Simulation summary

According to HISS, a Si dangling bond (backed by three O) with As in place of the Si near the interface of SiO2 on Si(110) (4.3 Å into the amorphous SiO2 from interface 2) (remark: one site in one model; not checked against measurements) has a passivation reaction energy (negative if exothermic) exchanging atoms with grey As and Si (Fermi level at mid-gap of Si) of 2.28 eV.